Within LDA+SOC, α-diplatinum silicide (+3.6% biaxial strain in the (110) plane, other dimensions held) is found to have a DOS within ~0.2 eV of E_F of 0.275 states/eV per atom and a mean magnitude of the group velocity on the Fermi surface of 9.308 10⁵ m/s.
rhombohedral InGaSe2Te [R3m] was studied in optB88-vdW, where its DOS within ~0.2 eV of E_F equals 0.246 states/eV per atom.
Within optB88-vdW, trigonal Nb2SSe3 [P3m1] is found to have a DOS within ~0.2 eV of E_F of 0.956 states/eV per atom.
Within GGA-PBE, trigonal ZrTiMoN3 [P3m1] is found to have a DOS within ~0.2 eV of E_F of 0.489 states/eV per atom.
Within GGA-PBEsol, hexagonal Pd3Au3Sn2 [P-6m2] is found to have a DOS within ~0.2 eV of E_F of 0.484 states/eV per atom.
Within vdW-DF2, cubic cesium (Cs) [Im-3m] (-0.8% uniaxial strain along [001]) is found to have a DOS within ~0.2 eV of E_F of 0.975 states/eV per atom and a mean magnitude of the group velocity on the Fermi surface of 6.436 10⁵ m/s.
Within GGA-PBEsol, monoclinic NiBi2 [C2/m] (-0.8% biaxial strain in the (001) plane) is found to have a DOS within ~0.2 eV of E_F of 0.488 states/eV per atom.
Within SCAN, monoclinic TiHfCN [Cm] is found to have a DOS within ~0.2 eV of E_F of 0.299 states/eV per atom.